{"formula": "rhombohedral germanium monotelluride", "case": "Ti substitutional on Ge (Ti_Ge), substitution level 1/16", "xc": "WC", "remark": "doubtful", "computed widest gap near the Fermi level [eV]": 0.495, "experiment": "undoped GeTe (R3m): optical gap = 0.8 eV (crystalline, approximate absorption edge, probably Burstein-shifted above the true gap)"}